DFT results

formula	case	functional	remark	apparent barrier along the proposed path, referenced to the gas-phase reactant [eV]
elementary step Si2H6* → SiH3SiH2* + H* on the Ni/Si-terminated NiSi(111) surface precovered by 1.3 iPr-amd nm⁻²	1.54 nm² cell, iPr-amd: N,N'-diisopropylacetamidinate	RPBE//rev-vdW-DF2	the layer rearranges into a higher form than its reference, and a lower one may exist; the barrier may be far too high, as the top wasn't joined to the reactant; any barrier to entering the layer is left out; no saddle, as the path falls straight to the products	1.06
Si2H6* → SiH3SiH2* + H* on the Si-terminated TaSi2(10-12) surface with 7.9 CH3O/nm² preadsorbed	slab cell with a surface area of 1.53 nm²	r2SCAN+rVV10//rev-vdW-DF2	the same calculation in rev-vdW-DF2 missed its lab check on clean surfaces' barriers; the layer has a lower arrangement that the search missed; the surface itself rearranges; counts from the reactant's rearranged layer; the top may be too high, as its layer is in a higher form than the reactant's; the search may have missed a lower arrangement of the layer; may include a further rebuilding of the surface; the barrier may be far too high, as the top wasn't joined to the reactant; any barrier to entering the layer is left out; no saddle, as the path falls straight to the products	0.26
elementary step MoF6* → MoF5* + F* on the Si termination of Mo3Si(110) at 17.7 nm⁻² Mo precoverage	slab cell with a surface area of 1.35 nm²	r2SCAN+rVV10//rev-vdW-DF2	the same calculation in rev-vdW-DF2 missed its lab check on clean surfaces' barriers; no saddle, as the path falls straight to the products	-6.47
the reaction SiH3Cl* → SiH3* + Cl* on Si-terminated tetragonal WSi2(112) precovered with 18.5 W per nm²	1.24 nm² cell	RPBE//rev-vdW-DF2	the layer is metastable; no saddle, as the path falls straight to the products; a reactant or product has no intact minimum	-2.55
the reaction SiH2I2* → SiHI2* + H* on Si-terminated NbSi2(10-12)	-	RPBE//rev-vdW-DF2	the barrier may be far too high, as the top wasn't joined to the reactant; it probably has a faster way to split; no saddle, as the path falls straight to the products; further bonds break past the saddle	-0.05